Relaxed structures from a DFT study of these cases:
- H2 adsorbed on amorphous Si3N4 with 4.3 NH2 and 4.3 NH per nm², carrying the product of N-H* + MoCp2H2 → N-MoH2(C5H5)* + CpH
- the reaction MoH2(C5H5)* + H2 → MoH3* + CpH on amorphous Si3N4 with 4.3 NH2 and 4.3 NH per nm², carrying the product of N-H* + MoCp2H2 → N-MoH2(C5H5)* + CpH
- the reaction MoH2(C5H5)* + H2 → MoH3(C5H5)* + H* (with that H on an atom that held the fragment) on amorphous Si3N4 with 4.3 NH2 and 4.3 NH per nm², carrying the product of N-H* + MoCp2H2 → N-MoH2(C5H5)* + CpH

They can include metastable forms and reference structures, such as a clean host or a free molecule. Learned potentials proposed many of the starting structures, and made any amorphous part.

A slab (H30MoN46Si31, net moment 2 μB), relaxed in r2SCAN+rVV10 with the first 39 atoms held:
108
Lattice="10.7284 0 0 0.5929 10.8538 0 0 0 27.5" pbc="T T F"
H 2.188 4.547 6
H 5.754 2.33 6.18
H 10.494 4.26 6.169
H 3.997 7.335 6.398
H 6.981 8.052 6.418
H 3.483 2.948 6.589
H 6.258 10.457 6.727
H 5.228 4.858 6.786
Si 1.007 4.578 6.898
H 1.956 8.568 7.009
H 10.335 1.802 7.178
N 3.734 6.919 7.282
Si 5.192 1.868 7.478
N 3.711 2.662 7.536
N 8.811 6.255 7.483
H 2.967 10.382 7.474
N 5.474 0.144 7.553
H 8.732 0.884 7.606
H 11.187 8.916 7.608
N 0.959 6.191 7.706
Si 7.428 7.49 7.714
N 8.138 0.096 7.828
Si 4.791 5.75 7.882
Si 2.231 7.385 7.867
N 10.335 8.554 8.019
N 1.193 3.546 8.275
Si 10.277 6.88 8.401
N 3.258 10.443 8.433
Si 10.619 2.415 8.501
N 6.178 6.616 8.522
Si 6.696 0.455 8.708
N 6.376 2.136 8.839
Si 2.89 3.427 8.774
Si 9.291 9.658 8.783
Si 8.696 4.95 8.914
N 7.897 8.588 8.904
N 9.094 3.269 8.985
N 3.942 4.813 9.137
N 2.371 7.853 9.543
Si 2.257 0.79 9.609
N 0.537 1.133 9.553
Si 3.495 9.257 9.633
Si 7.502 3.029 9.824
N 9.796 5.952 9.791
N 7.273 4.739 9.887
N 3.073 2.255 9.985
N 4.981 8.601 10.028
Si 6.647 8.907 10.049
Si 6.443 6.206 10.213
N 7.09 10.532 10.344
N 9.633 10.53 10.321
Si 3.914 5.108 10.826
N 3.434 10.562 10.799
Si 10.525 0.263 10.892
Si 1.936 7.088 11.112
N 7.095 7.574 11.065
N 2.292 5.369 11.298
N 5.058 6.259 11.308
N 7.791 2.469 11.441
Si 10.001 5.758 11.46
Si 8.407 10.378 11.524
Si 3.617 2.452 11.61
N 4.607 3.793 11.612
N 0.964 9.681 11.606
N 11.064 7.082 11.739
Si 4.699 7.94 11.655
N 10.496 4.133 11.878
N 4.724 1.294 12.239
N 3.027 7.99 12.156
N 10.491 1.347 12.259
Si 9.438 2.756 12.291
Si 4.374 10.716 12.255
Si 1.44 4.288 12.419
Si 10.614 8.6 12.431
N 8.932 8.918 12.412
Si 6.426 1.836 12.503
N 8.658 6.021 12.542
N 2.201 2.71 12.569
H 4.761 4.105 12.582
Si 7.872 7.569 12.58
N 5.28 9.297 12.58
Si 2.132 9.366 12.847
N 7.355 0.454 12.909
Si 1.272 1.402 13.23
N 2.944 10.831 13.306
H 8.94 5.69 13.466
H 5.598 9.082 13.519
H 7.754 10.706 13.698
N 6.261 3.014 13.801
Mo 6.337 5.392 13.778
N 6.818 7.408 13.892
N 0.849 8.809 13.876
N 9.012 2.977 13.957
N 1.433 5.071 13.958
H 4.664 5.211 14.036
H 2.243 5.656 14.129
H 7.17 3.071 14.283
H 8.963 2.083 14.432
H 5.521 2.787 14.457
H 9.672 3.547 14.468
H 0.953 8.078 14.566
H 1.321 4.437 14.741
N 0.85 1.844 14.847
H 7.005 7.787 14.81
H 7.417 5.071 15.032
H 0.156 1.242 15.276
H 5.751 5.383 15.333
H 1.666 1.821 15.45

A slab (C5H34MoN46Si31), relaxed in r2SCAN+rVV10 with the first 39 atoms held:
117
Lattice="10.7284 0 0 0.5929 10.8538 0 0 0 27.5" pbc="T T F"
H 2.188 4.547 6
H 5.754 2.33 6.18
H 10.494 4.26 6.169
H 3.997 7.335 6.398
H 6.981 8.052 6.418
H 3.483 2.948 6.589
H 6.258 10.457 6.727
H 5.228 4.858 6.786
Si 1.007 4.578 6.898
H 1.956 8.568 7.009
H 10.335 1.802 7.178
N 3.734 6.919 7.282
Si 5.192 1.868 7.478
N 3.711 2.662 7.536
N 8.811 6.255 7.483
H 2.967 10.382 7.474
N 5.474 0.144 7.553
H 8.732 0.884 7.606
H 11.187 8.916 7.608
N 0.959 6.191 7.706
Si 7.428 7.49 7.714
N 8.138 0.096 7.828
Si 4.791 5.75 7.882
Si 2.231 7.385 7.867
N 10.335 8.554 8.019
N 1.193 3.546 8.275
Si 10.277 6.88 8.401
N 3.258 10.443 8.433
Si 10.619 2.415 8.501
N 6.178 6.616 8.522
Si 6.696 0.455 8.708
N 6.376 2.136 8.839
Si 2.89 3.427 8.774
Si 9.291 9.658 8.783
Si 8.696 4.95 8.914
N 7.897 8.588 8.904
N 9.094 3.269 8.985
N 3.942 4.813 9.137
N 2.371 7.853 9.543
Si 2.264 0.798 9.614
N 0.545 1.147 9.56
Si 3.469 9.264 9.644
Si 7.49 3.031 9.846
N 9.792 5.973 9.789
N 7.276 4.748 9.899
N 3.079 2.262 9.997
N 4.973 8.654 10.016
Si 6.624 8.932 10.003
Si 6.403 6.199 10.218
N 7.098 10.534 10.336
N 9.645 10.556 10.287
Si 3.913 5.072 10.825
N 3.412 10.565 10.814
Si 10.525 0.276 10.885
Si 2.001 7.068 11.112
N 6.913 7.645 11.146
N 4.992 6.263 11.228
N 2.297 5.339 11.275
N 7.766 2.454 11.467
Si 10.039 5.755 11.452
Si 8.439 10.331 11.477
Si 3.641 2.436 11.627
N 4.634 3.771 11.606
Si 4.79 7.931 11.635
N 0.959 9.673 11.568
N 10.514 4.118 11.823
N 0.411 7.042 11.758
N 3.081 8.023 12.138
N 4.719 1.238 12.238
N 8.968 8.835 12.25
N 10.455 1.354 12.266
Si 9.417 2.781 12.273
Si 4.318 10.708 12.302
Si 1.453 4.265 12.399
Si 10.632 8.566 12.377
Si 6.428 1.746 12.55
H 5.058 4.015 12.496
N 8.728 6.061 12.512
N 2.207 2.696 12.581
Si 7.887 7.531 12.554
H 6.198 9.587 12.724
N 5.231 9.263 12.766
Si 2.121 9.364 12.811
N 7.311 0.311 12.868
Si 1.235 1.409 13.226
H 8.49 5.311 13.153
N 2.885 10.841 13.303
N 0.827 8.823 13.839
H 7.965 10.707 13.767
N 6.184 2.81 13.856
N 8.99 3.225 13.897
N 1.567 4.977 13.963
N 7.04 7.648 14.027
H 1.136 5.881 14.097
H 6.875 3.468 14.18
H 8.538 2.496 14.437
H 9.825 3.494 14.408
H 5.407 2.668 14.48
H 0.913 8.182 14.614
H 1.378 4.367 14.747
H 7.651 7.224 14.721
N 0.761 1.835 14.833
H 3.289 6.896 14.913
Mo 5.603 8.592 15.091
H 10.7 1.306 15.184
H 2.74 9.568 15.311
H 5.848 10.269 15.276
H 1.518 1.738 15.5
C 3.759 7.563 15.624
C 3.468 8.964 15.82
H 6.88 8.521 16.165
C 4.773 7.201 16.585
H 5.201 6.223 16.733
C 4.281 9.431 16.877
H 4.322 10.448 17.233
C 5.079 8.368 17.345
H 5.803 8.426 18.14

A slab (C5H34MoN46Si31), relaxed in r2SCAN+rVV10 with the first 39 atoms held:
117
Lattice="10.7284 0 0 0.5929 10.8538 0 0 0 27.5" pbc="T T F"
H 2.188 4.547 6
H 5.754 2.33 6.18
H 10.494 4.26 6.169
H 3.997 7.335 6.398
H 6.981 8.052 6.418
H 3.483 2.948 6.589
H 6.258 10.457 6.727
H 5.228 4.858 6.786
Si 1.007 4.578 6.898
H 1.956 8.568 7.009
H 10.335 1.802 7.178
N 3.734 6.919 7.282
Si 5.192 1.868 7.478
N 3.711 2.662 7.536
N 8.811 6.255 7.483
H 2.967 10.382 7.474
N 5.474 0.144 7.553
H 8.732 0.884 7.606
H 11.187 8.916 7.608
N 0.959 6.191 7.706
Si 7.428 7.49 7.714
N 8.138 0.096 7.828
Si 4.791 5.75 7.882
Si 2.231 7.385 7.867
N 10.335 8.554 8.019
N 1.193 3.546 8.275
Si 10.277 6.88 8.401
N 3.258 10.443 8.433
Si 10.619 2.415 8.501
N 6.178 6.616 8.522
Si 6.696 0.455 8.708
N 6.376 2.136 8.839
Si 2.89 3.427 8.774
Si 9.291 9.658 8.783
Si 8.696 4.95 8.914
N 7.897 8.588 8.904
N 9.094 3.269 8.985
N 3.942 4.813 9.137
N 2.371 7.853 9.543
Si 2.258 0.798 9.612
N 0.538 1.136 9.558
Si 3.483 9.262 9.633
Si 7.498 3.028 9.834
N 9.799 5.963 9.787
N 7.271 4.738 9.887
N 3.072 2.263 9.999
N 4.981 8.642 10.033
Si 6.645 8.911 10.043
Si 6.423 6.196 10.216
N 7.102 10.527 10.346
N 9.647 10.522 10.312
Si 3.915 5.099 10.823
N 3.415 10.563 10.806
Si 10.528 0.263 10.896
Si 1.958 7.064 11.107
N 7.049 7.579 11.089
N 5.01 6.286 11.245
N 2.288 5.342 11.267
Si 10.028 5.737 11.448
N 7.788 2.454 11.451
Si 8.427 10.337 11.507
Si 3.652 2.449 11.622
N 4.63 3.794 11.596
Si 4.697 7.94 11.633
N 0.965 9.673 11.606
N 10.521 4.105 11.811
N 11.104 7.047 11.767
N 4.742 1.264 12.228
N 3.029 7.986 12.156
N 10.486 1.35 12.268
Si 9.434 2.768 12.272
Si 4.374 10.704 12.252
Si 1.452 4.256 12.39
Si 10.63 8.574 12.421
N 8.954 8.86 12.358
Si 6.453 1.769 12.529
H 5.121 4.012 12.457
N 8.706 6.004 12.504
Si 7.918 7.498 12.541
N 2.226 2.697 12.59
N 5.271 9.273 12.619
Si 2.138 9.365 12.843
N 7.398 0.394 12.895
Si 1.271 1.394 13.232
H 8.621 5.349 13.274
N 2.949 10.824 13.316
H 5.388 9.096 13.612
H 7.854 10.681 13.719
N 6.194 2.865 13.816
N 9.011 3.191 13.906
N 1.539 4.974 13.948
N 0.846 8.825 13.875
H 1.131 5.888 14.079
N 7.105 7.587 14.073
H 6.934 3.445 14.183
H 8.601 2.424 14.427
H 5.401 2.743 14.425
H 9.849 3.466 14.41
H 4.196 4.867 14.439
H 7.394 8.461 14.53
H 1.38 4.377 14.748
H 0.916 8.191 14.657
N 0.789 1.812 14.839
H 10.728 1.274 15.177
H 3.133 7.161 15.319
C 4.454 5.354 15.367
H 1.541 1.703 15.509
Mo 6.045 6.819 15.497
C 3.85 6.56 15.857
H 5.693 8.334 16.131
H 5.981 4.015 16.365
C 5.357 4.894 16.395
H 7.268 6.625 16.632
C 4.343 6.798 17.172
C 5.25 5.783 17.502
H 4.104 7.651 17.786
H 5.827 5.724 18.41

A slab (H30MoN46Si31), relaxed in r2SCAN+rVV10 with the first 39 atoms held:
108
Lattice="10.7284 0 0 0.5929 10.8538 0 0 0 27.5" pbc="T T F"
H 2.188 4.547 6
H 5.754 2.33 6.18
H 10.494 4.26 6.169
H 3.997 7.335 6.398
H 6.981 8.052 6.418
H 3.483 2.948 6.589
H 6.258 10.457 6.727
H 5.228 4.858 6.786
Si 1.007 4.578 6.898
H 1.956 8.568 7.009
H 10.335 1.802 7.178
N 3.734 6.919 7.282
Si 5.192 1.868 7.478
N 3.711 2.662 7.536
N 8.811 6.255 7.483
H 2.967 10.382 7.474
N 5.474 0.144 7.553
H 8.732 0.884 7.606
H 11.187 8.916 7.608
N 0.959 6.191 7.706
Si 7.428 7.49 7.714
N 8.138 0.096 7.828
Si 4.791 5.75 7.882
Si 2.231 7.385 7.867
N 10.335 8.554 8.019
N 1.193 3.546 8.275
Si 10.277 6.88 8.401
N 3.258 10.443 8.433
Si 10.619 2.415 8.501
N 6.178 6.616 8.522
Si 6.696 0.455 8.708
N 6.376 2.136 8.839
Si 2.89 3.427 8.774
Si 9.291 9.658 8.783
Si 8.696 4.95 8.914
N 7.897 8.588 8.904
N 9.094 3.269 8.985
N 3.942 4.813 9.137
N 2.371 7.853 9.543
Si 2.249 0.791 9.618
N 0.528 1.139 9.571
Si 3.495 9.261 9.636
Si 7.503 3.028 9.827
N 9.808 5.948 9.773
N 7.277 4.739 9.898
N 3.07 2.258 9.994
N 4.991 8.645 10.06
Si 6.662 8.895 10.062
Si 6.416 6.193 10.22
N 9.627 10.516 10.332
N 7.09 10.525 10.355
Si 3.887 5.119 10.81
N 3.418 10.56 10.811
Si 10.501 0.283 10.915
Si 1.948 7.098 11.105
N 7.081 7.547 11.09
N 4.992 6.291 11.233
N 2.272 5.374 11.276
N 7.798 2.452 11.436
Si 10.065 5.755 11.421
Si 8.4 10.356 11.538
Si 3.623 2.448 11.623
N 4.581 3.811 11.604
N 0.944 9.702 11.631
N 11.084 7.107 11.707
Si 4.687 7.936 11.654
N 10.534 4.116 11.813
N 4.723 1.275 12.244
N 3.018 8 12.17
N 10.455 1.374 12.29
Si 9.421 2.803 12.274
Si 4.364 10.702 12.267
Si 1.453 4.277 12.401
Si 10.59 8.598 12.432
N 8.897 8.889 12.426
Si 6.433 1.801 12.517
H 4.876 4.121 12.518
N 2.204 2.7 12.584
N 8.825 6.047 12.568
Si 7.879 7.488 12.597
N 5.279 9.262 12.654
N 7.361 0.433 12.922
Si 2.107 9.37 12.865
H 6.676 3.917 13.075
Si 1.254 1.407 13.242
N 2.934 10.828 13.326
H 9.349 5.965 13.461
N 6.317 3.068 13.69
H 5.312 9.098 13.655
H 7.798 10.704 13.733
N 8.981 3.255 13.928
N 1.466 5.079 13.917
N 0.822 8.807 13.881
H 2.029 5.909 14.025
N 7.043 7.025 14.024
H 5.465 3.174 14.224
Mo 7.509 5.066 14.314
H 8.449 2.537 14.41
H 9.835 3.382 14.467
H 0.886 8.134 14.631
H 6.533 7.614 14.661
N 0.759 1.865 14.828
H 1.399 4.553 14.775
H 8.963 5.434 15.115
H 10.738 1.302 15.212
H 6.25 5.247 15.428
H 1.512 1.879 15.505
H 7.479 4.251 15.774

A slab (H30MoN46Si31), relaxed in r2SCAN+rVV10 with the first 39 atoms held:
108
Lattice="10.7284 0 0 0.5929 10.8538 0 0 0 27.5" pbc="T T F"
H 2.188 4.547 6
H 5.754 2.33 6.18
H 10.494 4.26 6.169
H 3.997 7.335 6.398
H 6.981 8.052 6.418
H 3.483 2.948 6.589
H 6.258 10.457 6.727
H 5.228 4.858 6.786
Si 1.007 4.578 6.898
H 1.956 8.568 7.009
H 10.335 1.802 7.178
N 3.734 6.919 7.282
Si 5.192 1.868 7.478
N 3.711 2.662 7.536
N 8.811 6.255 7.483
H 2.967 10.382 7.474
N 5.474 0.144 7.553
H 8.732 0.884 7.606
H 11.187 8.916 7.608
N 0.959 6.191 7.706
Si 7.428 7.49 7.714
N 8.138 0.096 7.828
Si 4.791 5.75 7.882
Si 2.231 7.385 7.867
N 10.335 8.554 8.019
N 1.193 3.546 8.275
Si 10.277 6.88 8.401
N 3.258 10.443 8.433
Si 10.619 2.415 8.501
N 6.178 6.616 8.522
Si 6.696 0.455 8.708
N 6.376 2.136 8.839
Si 2.89 3.427 8.774
Si 9.291 9.658 8.783
Si 8.696 4.95 8.914
N 7.897 8.588 8.904
N 9.094 3.269 8.985
N 3.942 4.813 9.137
N 2.371 7.853 9.543
Si 2.252 0.794 9.618
N 0.53 1.14 9.57
Si 3.492 9.261 9.637
Si 7.497 3.031 9.824
N 9.813 5.942 9.772
N 7.275 4.74 9.891
N 3.072 2.264 9.998
N 4.989 8.647 10.058
Si 6.659 8.898 10.057
Si 6.421 6.197 10.216
N 9.63 10.516 10.331
N 7.094 10.524 10.356
Si 3.909 5.107 10.818
N 3.414 10.56 10.81
Si 10.506 0.28 10.913
Si 1.955 7.091 11.11
N 7.08 7.555 11.079
N 5.001 6.29 11.233
N 2.294 5.364 11.295
N 7.783 2.456 11.436
Si 10.059 5.755 11.424
Si 8.406 10.348 11.537
Si 3.64 2.454 11.621
N 4.63 3.8 11.608
N 0.942 9.702 11.636
N 11.085 7.101 11.706
Si 4.695 7.936 11.654
N 10.532 4.117 11.83
N 4.731 1.269 12.217
N 3.024 8 12.167
N 10.458 1.378 12.284
Si 9.416 2.802 12.263
Si 4.365 10.702 12.261
Si 1.454 4.278 12.41
Si 10.593 8.591 12.435
N 8.897 8.88 12.427
Si 6.438 1.8 12.51
H 5.026 4.121 12.483
N 8.786 6.02 12.536
N 2.221 2.705 12.585
Si 7.869 7.479 12.589
N 5.282 9.266 12.651
N 7.382 0.441 12.924
Si 2.11 9.368 12.865
Si 1.261 1.413 13.235
N 2.934 10.831 13.324
H 9.23 5.871 13.466
H 5.316 9.094 13.651
H 7.778 10.693 13.713
N 6.184 2.946 13.826
N 8.918 3.217 13.913
N 1.432 5.093 13.925
N 0.829 8.795 13.883
N 6.999 7.015 13.986
H 5.218 2.972 14.134
H 2.155 5.78 14.089
Mo 7.363 5.025 14.251
H 8.578 2.38 14.38
H 9.745 3.468 14.451
H 0.909 8.091 14.602
H 6.708 2.837 14.7
H 6.564 7.614 14.668
N 0.76 1.889 14.816
H 1.26 4.552 14.761
H 10.78 1.292 15.227
H 8.701 5.375 15.229
H 6.077 5.239 15.325
H 1.523 1.958 15.479
H 7.29 4.22 15.731

A slab (H30MoN46Si31), relaxed in r2SCAN+rVV10 with the first 39 atoms held:
108
Lattice="10.7284 0 0 0.5929 10.8538 0 0 0 27.5" pbc="T T F"
H 2.188 4.547 6
H 5.754 2.33 6.18
H 10.494 4.26 6.169
H 3.997 7.335 6.398
H 6.981 8.052 6.418
H 3.483 2.948 6.589
H 6.258 10.457 6.727
H 5.228 4.858 6.786
Si 1.007 4.578 6.898
H 1.956 8.568 7.009
H 10.335 1.802 7.178
N 3.734 6.919 7.282
Si 5.192 1.868 7.478
N 3.711 2.662 7.536
N 8.811 6.255 7.483
H 2.967 10.382 7.474
N 5.474 0.144 7.553
H 8.732 0.884 7.606
H 11.187 8.916 7.608
N 0.959 6.191 7.706
Si 7.428 7.49 7.714
N 8.138 0.096 7.828
Si 4.791 5.75 7.882
Si 2.231 7.385 7.867
N 10.335 8.554 8.019
N 1.193 3.546 8.275
Si 10.277 6.88 8.401
N 3.258 10.443 8.433
Si 10.619 2.415 8.501
N 6.178 6.616 8.522
Si 6.696 0.455 8.708
N 6.376 2.136 8.839
Si 2.89 3.427 8.774
Si 9.291 9.658 8.783
Si 8.696 4.95 8.914
N 7.897 8.588 8.904
N 9.094 3.269 8.985
N 3.942 4.813 9.137
N 2.371 7.853 9.543
Si 2.253 0.794 9.617
N 0.532 1.14 9.568
Si 3.493 9.26 9.637
Si 7.496 3.032 9.826
N 9.809 5.945 9.775
N 7.276 4.741 9.895
N 3.072 2.265 9.998
N 4.991 8.647 10.059
Si 6.66 8.897 10.059
Si 6.42 6.199 10.215
N 9.631 10.518 10.329
N 7.096 10.525 10.355
Si 3.909 5.107 10.818
N 3.413 10.56 10.809
Si 10.509 0.277 10.909
Si 1.956 7.091 11.11
N 7.085 7.552 11.077
N 5.001 6.29 11.23
N 2.294 5.364 11.293
N 7.78 2.462 11.441
Si 10.057 5.757 11.427
Si 8.408 10.347 11.535
Si 3.64 2.455 11.621
N 4.629 3.802 11.613
N 0.945 9.699 11.632
N 11.088 7.099 11.71
Si 4.699 7.934 11.658
N 10.531 4.117 11.827
N 4.731 1.269 12.212
N 3.026 7.999 12.169
N 10.461 1.375 12.281
Si 9.421 2.797 12.257
Si 4.365 10.702 12.257
Si 1.455 4.279 12.408
Si 10.592 8.592 12.433
N 8.898 8.88 12.421
Si 6.434 1.794 12.515
H 5.02 4.127 12.489
N 2.22 2.706 12.585
N 8.794 6.028 12.56
Si 7.858 7.486 12.599
N 5.286 9.272 12.645
N 7.385 0.438 12.924
Si 2.111 9.367 12.864
Si 1.262 1.412 13.233
N 2.936 10.832 13.322
H 9.288 5.939 13.472
H 5.343 9.105 13.644
H 7.787 10.689 13.713
N 6.175 2.924 13.84
N 8.933 3.208 13.911
N 1.435 5.091 13.923
N 0.827 8.802 13.882
N 6.973 7.031 13.969
H 5.207 2.957 14.139
H 2.121 5.817 14.072
Mo 7.451 5.023 14.295
H 8.593 2.372 14.379
H 9.765 3.456 14.443
H 6.496 7.606 14.641
H 0.901 8.108 14.613
H 6.701 2.798 14.707
N 0.761 1.885 14.815
H 1.282 4.557 14.766
H 10.783 1.285 15.226
H 8.804 5.493 15.22
H 6.166 5.251 15.369
H 1.524 1.954 15.478
H 7.402 4.196 15.772

A slab (H30MoN46Si31, net moment 2 μB), relaxed in r2SCAN+rVV10 with the first 39 atoms held:
108
Lattice="10.7284 0 0 0.5929 10.8538 0 0 0 27.5" pbc="T T F"
H 2.188 4.547 6
H 5.754 2.33 6.18
H 10.494 4.26 6.169
H 3.997 7.335 6.398
H 6.981 8.052 6.418
H 3.483 2.948 6.589
H 6.258 10.457 6.727
H 5.228 4.858 6.786
Si 1.007 4.578 6.898
H 1.956 8.568 7.009
H 10.335 1.802 7.178
N 3.734 6.919 7.282
Si 5.192 1.868 7.478
N 3.711 2.662 7.536
N 8.811 6.255 7.483
H 2.967 10.382 7.474
N 5.474 0.144 7.553
H 8.732 0.884 7.606
H 11.187 8.916 7.608
N 0.959 6.191 7.706
Si 7.428 7.49 7.714
N 8.138 0.096 7.828
Si 4.791 5.75 7.882
Si 2.231 7.385 7.867
N 10.335 8.554 8.019
N 1.193 3.546 8.275
Si 10.277 6.88 8.401
N 3.258 10.443 8.433
Si 10.619 2.415 8.501
N 6.178 6.616 8.522
Si 6.696 0.455 8.708
N 6.376 2.136 8.839
Si 2.89 3.427 8.774
Si 9.291 9.658 8.783
Si 8.696 4.95 8.914
N 7.897 8.588 8.904
N 9.094 3.269 8.985
N 3.942 4.813 9.137
N 2.371 7.853 9.543
Si 2.255 0.794 9.616
N 0.534 1.141 9.567
Si 3.495 9.259 9.637
Si 7.494 3.033 9.826
N 9.805 5.948 9.778
N 7.278 4.742 9.898
N 3.072 2.266 9.998
N 4.992 8.646 10.06
Si 6.661 8.896 10.06
Si 6.42 6.202 10.215
N 9.633 10.522 10.326
N 7.098 10.525 10.354
Si 3.91 5.108 10.817
N 3.413 10.56 10.808
Si 10.512 0.274 10.905
Si 1.958 7.092 11.11
N 7.088 7.551 11.077
N 5.002 6.29 11.227
N 2.294 5.365 11.291
N 7.777 2.469 11.447
Si 10.054 5.76 11.431
Si 8.411 10.347 11.532
Si 3.64 2.458 11.62
N 4.629 3.804 11.616
N 0.948 9.696 11.627
N 11.089 7.098 11.714
Si 4.707 7.933 11.664
N 10.529 4.118 11.824
N 4.73 1.27 12.209
Si 9.426 2.791 12.248
N 3.029 7.999 12.17
N 10.464 1.372 12.276
Si 4.365 10.704 12.255
Si 1.455 4.281 12.406
Si 10.592 8.595 12.43
N 8.901 8.881 12.414
Si 6.431 1.789 12.522
H 5.022 4.128 12.492
N 2.219 2.707 12.584
N 8.8 6.037 12.583
Si 7.844 7.497 12.611
N 5.288 9.279 12.64
N 7.388 0.437 12.923
Si 2.113 9.367 12.862
Si 1.264 1.412 13.231
N 2.935 10.833 13.32
H 9.344 6.024 13.474
H 5.375 9.11 13.635
H 7.793 10.685 13.711
N 6.161 2.907 13.851
N 8.947 3.196 13.909
N 1.436 5.094 13.918
N 0.826 8.808 13.88
N 6.936 7.059 13.952
H 5.19 2.937 14.141
H 2.103 5.838 14.063
H 8.589 2.36 14.364
H 9.794 3.405 14.437
Mo 7.577 5.034 14.358
H 0.894 8.121 14.617
H 6.692 2.784 14.711
H 6.494 7.625 14.653
N 0.759 1.887 14.812
H 1.274 4.576 14.768
H 0.069 1.272 15.229
H 8.915 5.722 15.184
H 6.236 5.193 15.385
H 1.525 1.973 15.47
H 7.585 4.193 15.839
